DFT results

LuCu3Se3 (P-31m); HSE06; computed band gap 1.94 eV
LaMoN3 (R3c); HSE06; computed band gap 1.96 eV
CsC2N3 (P-62m); HSE06; computed band gap 4.10 eV
ordered Cs2ZnTe0.5S1.5 (Pmc21); HSEsol; computed band gap 3.24 eV
Cs2TeI4 (P4/mmm); HSE06; computed band gap 1.95 eV
MgTiO3 (R32); r2SCAN+U; computed band gap 3.33 eV; vs experiment: MgTiO3 (R-3): band gap = 3.7 eV (298 K)
MgMn2Cl6 (Pnnm); r2SCAN+U; computed band gap 4.40 eV
GeSe2 (Fdd2); HSEsol; computed band gap 2.50 eV; vs experiment: GeSe2 (amorphous): optical gap = 2.2 eV (optical absorption)